Formula & Case & Functional & Remark & d$_{SAM}$ (top uncoated-surface atom to top adsorbate atom, excl. H) [angstrom] \\
\hline
unmodified HfO$_{2}$($\bar{1}$11) in the monoclinic phase & ordered monolayer of the phosphonic acid C7H9O3P (R-PO(OH)2 → RPO3H* + H*, R = benzyl, H* on a surface anion), grafting density 2.29 molecules/nm², 1 per simulation cell & rev-vdW-DF2 & this kind of calculation missed its lab check; protons moved, so the layer isn't quite the equation's product & 3.7 \\
bare Cu(111) & ordered monolayer of the alcohol C10H5F17O (R-OH → RO* + ½ H2, R = 1H,1H,2H,2H-perfluorodecyl), 3.04 molecules per nm², 1 per cell & rev-vdW-DF2 & this kind of calculation missed its lab check & 11.8 \\
clean gold (111) surface & ordered monolayer of the phosphonic acid C11H25O3P (R-PO(OH)2 → RPO3H* + ½ H2, R = undecyl), grafting density 3.43 molecules/nm², 1 per simulation cell & rev-vdW-DF2 & this kind of calculation missed its lab check; without the herringbone reconstruction & 12.2 \\
unmodified ZrO$_{2}$($\bar{1}$11) in the monoclinic phase & ordered monolayer of the sulfonic acid C4H10O3S (R-SO3H → RSO3* + H*, R = butyl, H* on a surface anion), grafting density 4.51 molecules/nm², 2 per simulation cell & rev-vdW-DF2 & this kind of calculation missed its lab check & 7.1 \\
bare Ru(0001) & ordered monolayer of the phosphonic acid C12H27O3P (R-PO(OH)2 → RPO3H* + ½ H2, R = dodecyl), 3.17 molecules per nm², 1 per cell & rev-vdW-DF2 & this kind of calculation missed its lab check & 12.4 \\
clean niobium (110) surface & ordered monolayer of the thiol C6H6S (R-SH → RS* + ½ H2, R = phenyl), grafting density 3.72 molecules/nm², 2 per simulation cell & rev-vdW-DF2 & this kind of calculation missed its lab check; a ring has leant over, and binds through its carbons & 4.4 \\